Calculated properties

formula  space group  system  theory  remark  E_surf [J/m²]
rhombohedral ordered Rb2Se0.5Te0.5 (11-20)  R-3m, no. 166  11.6 Å film  HSE06  -  0.19
monoclinic Sc3SiTe2 (010)  C2/m, no. 12  18.0 Å film  HSE12  doubtful: it includes the strain energy of another functional's geometry  1.45
SrTlO2Br  P21/m  (010) surface, 8.7 Å film  optPBE-vdW  doubtful: it includes the strain energy of another functional's geometry  0.46
orthorhombic YNiAl3 (001)  Pnma, no. 62  21.1 Å film  PBEsol  -  1.85
monoclinic Na6CdGe2 (010)  C2/m, no. 12  7.8 Å film  r2SCAN+SOC  -  0.49
tetragonal Nb3Ge2 (100)  P4/mbm, no. 127  6.8 Å film  PET-OMat-S (machine-learned potential)  -  2.03
cubic Rb2NbCl6 (111)  Fm-3m, no. 225  23.0 Å film  rMS-RPBEl  doubtful: it includes the strain energy of another functional's geometry  0.00
monoclinic PtSbAs (001)  P2_1/c, no. 14  9.4 Å film  TM  doubtful: it includes the strain energy of another functional's geometry  0.95
monoclinic CsCaMnCl6 (100)  C2, no. 5  3.5 Å film  HSE06  -  0.14
orthorhombic TlHgCl3 (100)  Pnma, no. 62  9.1 Å film  LDA  doubtful: it includes the strain energy of another functional's geometry  0.29
UAu2  P6/mmm  (10-10) surface, 16.6 Å film  GAM  not the ground state; doubtful: it includes the strain energy of another functional's geometry  0.80
hexagonal YbNiAl (10-10)  P-62m, no. 189  5.7 Å film  HSEsol  doubtful: it includes the strain energy of another functional's geometry  1.17
Al5AsSb4  Imm2  (100) surface, 4.3 Å film  HSE06  -  0.53
tetragonal Ti8Zn (110)  I4/mmm, no. 139  12.2 Å film  r2SCAN  -  2.08
monoclinic PbSn5Se6 (010)  C2/m, no. 12  6.3 Å film  HSE06  doubtful: it includes the strain energy of another functional's geometry  0.51
hexagonal NbAuAl (11-20)  P-6m2, no. 187  10.9 Å film  LDA  doubtful: it includes the strain energy of another functional's geometry  2.13
Ca3Ag2Zn  P4/mmm  (110) surface, 10.2 Å film  HSE06  doubtful: it includes the strain energy of another functional's geometry  0.61
monoclinic In3BiTe (010)  P2_1/m, no. 11  9.4 Å film  HSE06  doubtful: it includes the strain energy of another functional's geometry  0.15
orthorhombic Ni3CuAl2 (100)  Cmmm, no. 65  6.9 Å film  MS-B86bl  doubtful: it includes the strain energy of another functional's geometry  2.24
tetragonal Ba2InO3Br (100)  P4/nmm, no. 129  10.6 Å film  PBEsol  -  0.68
tetragonal TiNb2Mn3 (110)  P4/mmm, no. 123  4.2 Å film  mBEEF  doubtful: it includes the strain energy of another functional's geometry  2.32
orthorhombic PbVO3Cl (001)  Pnma, no. 62  7.1 Å film  r2SCAN+rVV10  -  0.38
tetragonal ZrCoGe (001)  P4/nmm, no. 129  19.2 Å film  r2SCAN  doubtful: it includes the strain energy of another functional's geometry  1.43
tetragonal CaCo4In6 (001)  I-42m, no. 121  4.8 Å film  HSE06  doubtful: it includes the strain energy of another functional's geometry  1.00